Computed values

With DD-r²SCAN, we obtain for the point defect Br_O in baddeleyite-type hafnium dioxide (3-coordinate O site, mean O–Hf bond length 2.08 Å, spin-only moments 1 μB (charge +4) and 0 μB (charge +3)) (remark: it has rearranged away from the named sites; one charge is never the lowest (negative U); from an extrapolated curve; such values missed their lab check) a ΔE_rel at q = +4, initial geometry q = +3 of 1.10 eV and a Huang–Rhys factor in charge state +4, starting from the geometry of charge state +3 of 39.